Task: estimate the RPBE at r²SCAN's lattice result for Ge on Ga's site next to Mg on Ga's site in wurtzite GaN in P63mc (charge 0, C1 symmetry, local vibrational mode: the highest of 4, mostly of atoms other than the defect's Mg) (remark: may lie within the host's longitudinal optical band).
Answer: wave number within the harmonic approximation 742 cm^-1

Q: What does r²SCAN+rVV10 give for the ligand transfer F* + HBr → Br* + HF, which hands Br to a top Hf atom (originally bonded to 5 F and 3 O) on fluorinated monoclinic HfO2(-111), with 18.3 F per nm² (1.31 nm² cell) (remark: a surface atom is also pulled from its site; other bonds change too; the product has a lower form; the starting site has a lower form; the surface is metastable, as it has a lower form)?
A: The zero-point vibrational energy correction to the overall reaction energy, separated reactants to separated products is 0.04 eV.

Task: estimate the HISS result for substitutional Cl on the O site in amorphous In-Zn-O (In:Zn = 1:5) (remark: a learned potential made the glass; not checked against measurements; the sites that gave a value needn't be typical).
Answer: standard deviation over sites of the reaction energy for filling the O vacancy from ½Cl2 (charge 0 when empty, +1 when filled, Fermi level at the CBM) 0.46 eV and standard deviation over sites of the reaction energy for filling the O vacancy from ½Cl2 (charge +2 when empty, +1 when filled, Fermi level at the CBM) 0.47 eV

Q: What does PBEsol give for a single S adatom on Os(0001) (remark: not checked against measurements)?
A: The atomic adsorption energy with respect to the isolated atom (negative means binding) is -6.259 eV.

Task: estimate the r²SCAN+rVV10 result for the etch step (*NH)2(*O)SiF + HCl(g) → (*NH)(*O)SiClF + *NH2 (HCl breaking the Si-N back bond) on amorphous Si2N2O with 1.7 NH2, 3.4 OH and 3.4 NH per nm² (at the Si that starts bonded to F at 1.59, O at 1.64, N at 1.69 and N at 1.71 Å, whose 1.71 Å bond breaks, 1.18 nm² cell) (remark: this method missed its lab check on barriers; a higher saddle may lie on the way; a proton is already shared or passed in the adsorbed state; its edge-sharing tetrahedra may be unusually reactive; one patch of a glass that a learned potential made; one site of one small amorphous model; the saddle covers only a later part of the step; the surface is metastable, as it has a lower form).
Answer: activation energy from the adsorbed state 1.05 eV

Q: What does HSE06 give for Ga on Al's site near the interface of Al2O3 on GaN(0001) (4.9 Å into the amorphous Al2O3 from interface 2, the N face, (000-1), of GaN against Al2O3, at a site bonded to 5 O, Fermi level at the VBM of GaN, against α-Ga and fcc Al) (remark: one site in one model; includes a wider rearrangement of the stack; not converged with the cell's size; a hybrid's energy for a metal is a doubtful reference; not checked against measurements)?
A: The defect formation energy in charge state -2 is 11.63 eV.

Task: estimate the PBEsol on rescaled r²SCAN geometries (VASP) result for interstitial Li at the coherent twin boundary on (111) in Si in Fd-3m (charge +1) (remark: not checked against measurements).
Answer: ΔE_seg, most favourable site in the fault, negative values favouring segregation -0.140 eV

Task: estimate the r2SCAN result for an H atom (of a hydroxyl; nearest O at 1.043 and 1.41 Å; its O has Ga at 1.83 Å (which has 4 O), In at 2.15 Å (6 O)) at interstitial H (charge -1; as a hydroxyl; nearest metals Ga at 2.4 Å, Ga at 2.5 Å, In at 2.6 Å, Ga at 2.8 Å and In at 3.2 Å) in amorphous In-Ga-Zn oxide (In:Ga:Zn = 2:3:1) (remark: such values missed their lab check, which had only other elements; a learned potential made the glass; the structure isn't a minimum in HSE06; metals trap two of the electrons, and in HSE06 such forms are almost never as stable as charge +1).
Answer: ²H quadrupole coupling constant C_Q 0.115 MHz and quadrupolar asymmetry parameter η_Q 0.25

Task: estimate the r2SCAN result for the P21/c phase of Hf0.5Zr0.5O2 (in-plane cell vectors of the polar phase's (011) plane scaled by -2% biaxial strain, own orientation of lowest energy, one special quasi-random Hf16Zr16O64 cell) (remark: not checked against measurements).
Answer: energy relative to the polar o-phase (Pca2_1) film -52.1 meV per formula unit

Q: What does rev-vdW-DF2//r²SCAN+rVV10 give for the etch step I(g) → I (on the site's own Ge), with none of the surface's bonds parted (the first reaction of I• near the Ge-Ge back bond of (*Ge)3GeI) on Ge(111) with one H on each top Ge atom (in-plane supercell area: 1.25 nm2) (remark: r2SCAN+rVV10 missed its lab check on barriers; a barrierless path may exist; a lower path may exist; another bond may react more easily; its electronic state is in doubt; semilocal DFT tends to lower or remove radicals' barriers; the product is barely a minimum; the saddle may be that of another motion)?
A: The activation barrier in the reverse direction is 0.02 eV.

Task: estimate the r²SCAN ΔSCF on r²SCAN+rVV10 geometries result for a Cl atom (in ClCrO2; bonded to Cr) of the adsorbed product of the step O-H* + CrO2Cl2 → O-CrO2Cl* + HCl on α-cristobalite SiO2(101) slab with single (Q3) silanols at a coverage of 4.9 nm⁻² (coverage 0.61 × 10¹⁴ cm⁻²) (remark: not checked against measurements; the product may have lower forms; less sure, as electrons probably drifted into a level that the hole pulls down).
Answer: Cl 2p3/2 BE shift (reference: Cl attached to Cr in CrO2Cl2 vapor) -0.66 eV and final-state term of ΔBE(Cl 2p3/2) vs. gas-phase CrO2Cl2 (reference Cl bonded to Cr) -0.77 eV

Task: estimate the r2SCAN result for an extra Ni atom in silicon-rich hydrogenated amorphous silicon nitride (SiN:H) with 13% H (charge +2, mean over cells' lowest sites) (remark: the glass is a bond-switching model).
Answer: total spin magnetic moment 0.0 μB

Q: What does ωB97M-V//r²SCAN+rVV10 give for the reaction Zr* + N2H4(g) → Zr(N2H4)* at a top Zr atom (originally bonded to 6 F) on β-ZrF4(100) (1.54 nm² cell) (remark: not checked against measurements; a state may be metastable)?
A: The reaction energy for uptake of the ligand is -1.94 eV.

Q: What does PBE0-D3(BJ)//ωB97X-D3(BJ) give for the gas-phase proton-transfer reaction Ta(CH3)(NH2)2Cl2 + NH3 → Ta(NH2)3Cl2 + CH4 (remark: the same calculation in ωB97M-V missed its lab check on activation energies)?
A: The enthalpic barrier at 298 K from infinitely separated reactants along the singlet reaction path is 27.9 kJ/mol.

Task: estimate the ωB97X-D3(BJ) result for the gas-phase protolysis Rh(OH)Cl2 + H2O → Rh(OH)2Cl + HCl.
Answer: separation between the H and O atoms of the second reactant's reacting bond 0.96 Å and MBO of the reacting H–O bond in reactant 2 1.00

Task: estimate the binary-encounter-Bethe (BEB) theory on G0W0 levels//ωB97X-D3(BJ) result for gaseous Mo(C2H4)(CO) (name: carbonyl(ethylene)molybdenum) (remark: not checked against measurements; a ground state's spin is unsure).
Answer: k_ion (Maxwellian electrons, k_BT = 2 eV) 1.7e-15 m³/s, k_ion (Maxwellian electrons, k_BT = 3 eV) 8.6e-15 m³/s, k_ion (Maxwellian electrons, k_BT = 5 eV) 3.8e-14 m³/s and k_ion (Maxwellian electrons, k_BT = 10 eV) 1.5e-13 m³/s

Q: What does HSE06 ΔSCF on r²SCAN+rVV10 geometries give for an Al atom (bonded to 2 C and Cl, and to 2 O of the surface) of intact adsorbed AlMe2Cl on (-111)-oriented monoclinic ZrO2 after surface hydroxylation (4.5 × 10¹⁴ OH/cm² in bridging sites) (coverage 0.75 × 10¹⁴ cm⁻²) (remark: its lab check passed, but had no case like this; partly dissociated, with a bond stretched by over 18%; its calibration, in a metal, may not carry over; a bond of the surface opens)?
A: The Al 2p3/2 binding energy (referenced to the vacuum level of the adsorbate-free surface, calibrated to one measured line) is 77.70 eV.

Task: estimate the r²SCAN-D4//ωB97X-D3(BJ) result for the reactant-side complex (gas-phase protolysis, SiF3OH + H2O → SiF2(OH)2 + HF) (spin-zero state) (remark: not checked against measurements).
Answer: relative enthalpy at 298 K (vs. separated reactants) -30.7 kJ/mol

Q: What does harmonic transition-state theory on r²SCAN+rVV10//rev-vdW-DF2 give for the surface reaction MoF5* → MoF4* + F* on silicon-terminated Mo3Si(110) precovered with 3.0 N(CH3)2/nm² (periodic surface cell of 1.35 square nanometres) (remark: the same calculation in rev-vdW-DF2 missed its lab check on clean surfaces' barriers; the layer rearranges into a higher form than its reference, and a lower one may exist; may be too fast, as any rise to the separated fragments isn't counted)?
A: The decadic logarithm of the forward rate coefficient in s⁻¹ at 200 °C is 8.0, the decadic logarithm of the forward rate coefficient in s⁻¹ at 300 °C is 8.9, the decadic logarithm of the forward rate coefficient in s⁻¹ at 400 °C is 9.5 and the common logarithm of the reaction probability per surface collision from the gas phase at 300 °C, layer blocking not included is 0.0.

Task: estimate the LDA result for antipolar orthorhombic (Pbca) Hf0.5Zr0.5O2 with Sr on 3.12% of the cation sites and compensating vacancies on 1.56% of the O sites (clamped to the polar phase's (001) plane at +3% biaxial strain, in its own lowest orientation, one quasi-random Zr16Hf15SrO63 cell) (remark: not checked against measurements).
Answer: shortest pseudocubic lattice parameter 4.857 Å, intermediate axis length of the pseudocubic unit cell 5.153 Å and longest pseudocubic lattice parameter 5.364 Å

Q: What does PBEsol on HSE06 geometries give for the calcium-titanium pair (CaGa–TiGa) in beta-gallium sesquioxide in C2/m, no. 12 (charge +1, spin 1/2, on the Ga site with 6 O at a mean 2.00 Å and the Ga site with 6 O at a mean 2.00 Å, about C1 symmetry, nucleus: Ga with 6 O at 1.94 to 2.08 Å, 4.39 Å from the atom with the most spin)?
A: The ⁶⁹Ga quadrupolar coupling constant C_Q is 11.9 MHz and the Voronoi spin population of the atom is 0.000 electrons.

Task: estimate the r2SCAN result for an O atom (bonded to 3 Ga; 2.84 Å from the defect) at two interstitial H from a split H2 (charge 0; as one H on metal and a hydroxyl; the metals nearest to either H are Ga at 1.6 Å, Ga at 2.4 Å, Ga at 2.5 Å, Zn at 2.8 Å and Ga at 3.0 Å) in amorphous Ga-Zn mixed oxide with a molar Ga-to-Zn ratio of 5:1 (remark: such values missed their lab check; a learned potential made the glass).
Answer: ¹⁷O QCC (C_Q) 3.13 MHz and quadrupolar asymmetry parameter η_Q 0.23

Task: estimate the rev-vdW-DF2 result for the reaction SiHCl3* → SiCl3* + H* on Si-terminated NbSi2(10-12) precovered with 13.7 Si per nm² (1.53 nm² cell) (remark: the layer has a lower arrangement that the search missed; the surface itself rearranges).
Answer: Si–H distance in the transition state, breaking bond 1.66 Å, absolute value of the transition-state imaginary frequency, frozen slab 104 cm^-1, net charge on the adsorbate at the saddle point (Bader partitioning) -0.43 e and ZPVE correction to the forward barrier height -0.09 eV

Task: estimate the PBEsol result for VN in Fm-3m (in shear on (110) along [1-10], other stresses relaxed) (remark: the same calculation in r2SCAN missed its lab check; in r2SCAN the structure is unstable, or nearly so, even before it's strained; earlier instabilities weren't tested).
Answer: theoretical strength in shear τ_th (first local maximum of the Cauchy stress) 30.9 GPa